Compound; Space group; System; Method; Remark; Result
CuInSb; I4mm; lattice fixed to that of AgInSb; r2SCAN; -; "mean distance to the nearest neighbour 2.855 Å; mean distance from the Cu site to its 12 nearest neighbours 2.988 Å"
Co₂Pd₃Fe; Pmm2; ε = -1.5% along [001], all other strain components zero; PBEsol; -; "mean distance to the nearest neighbour 2.523 Å; shortest distance from Co to its first shell of neighbours 2.483 Å; longest distance from Co to its first shell of neighbours 2.834 Å"
In3VO7; R3m; +2% biaxial strain in the (0001) plane, other dimensions held; HSE06; -; "mean distance to the nearest neighbour 1.908 Å; shortest distance from In to its first shell of neighbours 2.078 Å; longest distance from In to its first shell of neighbours 2.309 Å"
In₃Ga₂AlP₆; Pm; +4.5% [010]/[100] shear strain; r2SCAN; -; "mean distance to the nearest neighbour 2.401 Å; shortest distance from Al to its first shell of neighbours 2.350 Å; longest distance from Al to its first shell of neighbours 2.427 Å"
Cd₂Sn₂SSeTe₂; R3m; lattice fixed to that of Sn₂Pb₂SSeTe₂; PBEsol; -; "mean distance to the nearest neighbour 3.022 Å; mean distance from the Cd site to its 6 nearest neighbours 3.021 Å"
Co₂Pt₂Ni₃Al₇; P4/mmm; lattice fixed to that of Ir₂Pt₂Ni₃Al₇; r2SCAN; -; "mean distance to the nearest neighbour 2.539 Å; mean distance from the Co site to its 14 nearest neighbours 2.698 Å"
Cd4Mg2SeTe5; Cm; on the lattice of Hg4Mg2SeTe5; r2SCAN; -; "mean distance to the nearest neighbour 2.764 Å; mean distance from the Cd site to its 4 nearest neighbours 2.817 Å"
Y₄SnAsS₂; P2/m; lattice fixed to that of Y₄SnSbS₂; r2SCAN; -; "mean distance to the nearest neighbour 2.925 Å; mean distance from the As site to its 6 nearest neighbours 2.934 Å"
MnFe3Co; I4mm; on the lattice of MnFe3Pt; PBEsol; -; "mean distance to the nearest neighbour 2.486 Å; mean distance from the Co site to its 14 nearest neighbours 2.684 Å"
SmAsSe; P4/nmm; -3.6% biaxial strain in the (001) plane, other dimensions held; PBEsol; -; "mean distance to the nearest neighbour 2.770 Å; shortest distance from Sm to its first shell of neighbours 2.806 Å; longest distance from Sm to its first shell of neighbours 3.069 Å"
stannite Cu2HgSiTe4; I-42m; +2% uniaxial strain along [100], other dimensions held; HSE06; -; "mean distance to the nearest neighbour 2.605 Å; shortest distance from Cu to its first shell of neighbours 2.609 Å; longest distance from Cu to its first shell of neighbours 2.613 Å"
alpha-cristobalite SiO2; P41212; +4.5% shear strain between [001] and [100]; HSE06; -; "mean distance to the nearest neighbour 1.607 Å; shortest distance from Si to its first shell of neighbours 1.601 Å; longest distance from Si to its first shell of neighbours 1.619 Å"
BeCd₅Te₆; P3m1; +2.4% biaxial strain in (112̄0), no Poisson relaxation; r2SCAN; -; "mean distance to the nearest neighbour 2.778 Å; shortest distance from Cd to its first shell of neighbours 2.851 Å; longest distance from Cd to its first shell of neighbours 2.891 Å"
FeNi₅; P6̄2m; lattice fixed to that of PdNi₅; PBEsol; -; "mean distance to the nearest neighbour 2.501 Å; mean distance from the Fe site to its 12 nearest neighbours 2.515 Å"
PbVF6; R-3; on the lattice of PbMoF6; PBEsol; -; "mean distance to the nearest neighbour 1.922 Å; mean distance from the V site to its 6 nearest neighbours 1.846 Å"
Zr₆C₂O; P4₂/mnm; lattice fixed to that of Ti₆C₂O; r2SCAN; -; "mean distance to the nearest neighbour 2.068 Å; mean distance from the Zr site to its 3 nearest neighbours 2.103 Å"
Sn₆Se₅Te; P3̄m1; lattice fixed to that of Pb₆Se₅Te; r2SCAN; -; "mean distance to the nearest neighbour 3.107 Å; mean distance from the Sn site to its 6 nearest neighbours 3.120 Å"
ZrSeS; P4̄m2; lattice fixed to that of TiSeS; r2SCAN; -; "mean distance to the nearest neighbour 2.541 Å; mean distance from the Zr site to its 6 nearest neighbours 2.574 Å"
La₂Cu₂O₅; Pbam; +1.6% biaxial strain in (100), no Poisson relaxation; r2SCAN; -; "mean distance to the nearest neighbour 2.041 Å; shortest distance from Cu to its first shell of neighbours 1.899 Å; longest distance from Cu to its first shell of neighbours 1.979 Å"
Cu₂HgSnSe₂S₂; Fmm2; +1.6% biaxial strain in (001), no Poisson relaxation; r2SCAN; -; "mean distance to the nearest neighbour 2.420 Å; shortest distance from Cu to its first shell of neighbours 2.328 Å; longest distance from Cu to its first shell of neighbours 2.462 Å"
Hf₂SnSe₆; C2/m; +5.4% [010]/[100] shear strain; r²SCAN+rVV10; -; "mean distance to the nearest neighbour 2.645 Å; shortest distance from Hf to its first shell of neighbours 2.635 Å; longest distance from Hf to its first shell of neighbours 2.735 Å"
rhombohedral Al4C3; R-3m; +3.6% shear strain between [1-100] and [11-20]; HSE06; -; "mean distance to the nearest neighbour 1.953 Å; shortest distance from Al to its first shell of neighbours 1.913 Å; longest distance from Al to its first shell of neighbours 2.206 Å"
Co₂AuSn; P4/mmm; +2% biaxial strain in (100), no Poisson relaxation; PBEsol; -; "mean distance to the nearest neighbour 2.685 Å; shortest distance from Au to its first shell of neighbours 2.685 Å; longest distance from Au to its first shell of neighbours 2.852 Å"
Cs₃Ag₂I; P4/mmm; ε = +3% along [100], all other strain components zero; HSE06; -; "mean distance to the nearest neighbour 4.010 Å; shortest distance from Ag to its first shell of neighbours 3.997 Å; longest distance from Ag to its first shell of neighbours 4.741 Å"
Ti₂MnRh₂AuGa₂; P4̄m2; lattice fixed to that of Ti₂MnRh₂CuGa₂; r2SCAN; -; "mean distance to the nearest neighbour 2.566 Å; mean distance from the Au site to its 14 nearest neighbours 2.799 Å"
C₄H₉Cl₂F₃O₃PSeSb; P2₁/c; lattice fixed to that of C₄H₉Cl₂F₃O₃PSSb; r²SCAN+D3(BJ); -; "mean distance to the nearest neighbour 1.413 Å; mean distance from the Se site to its 3 nearest neighbours 1.626 Å"
Al₂Ge₂TeSe; P2/m; lattice fixed to that of Al₂Si₂TeSe; r²SCAN+rVV10; -; "mean distance to the nearest neighbour 2.463 Å; mean distance from the Ge site to its 4 nearest neighbours 2.422 Å"
Ba₄PtSI₂; P2/m; -; r2SCAN; doubtful; mean distance to the nearest neighbour 3.216 Å
V₂Sn₃S₃Se₇; P3m1; lattice fixed to that of V₂Pt₃S₃Se₇; rev-vdW-DF2; -; "mean distance to the nearest neighbour 2.564 Å; mean distance from the Sn site to its 6 nearest neighbours 2.639 Å"
ZrTi₂VC₄; C2/m; -3.6% biaxial strain in (001), no Poisson relaxation; r2SCAN; -; "mean distance to the nearest neighbour 2.097 Å; shortest distance from C to its first shell of neighbours 2.081 Å; longest distance from C to its first shell of neighbours 2.262 Å"
Zr₃C₂N; Immm; lattice fixed to that of Ti₃C₂N; r2SCAN; -; "mean distance to the nearest neighbour 2.147 Å; mean distance from the Zr site to its 6 nearest neighbours 2.150 Å"
orthorhombic NiGe; -; +2.25% [010]/[100] shear strain; r2SCAN; -; "mean distance to the nearest neighbour 2.324 Å; shortest distance from Ge to its first shell of neighbours 2.324 Å; longest distance from Ge to its first shell of neighbours 2.487 Å"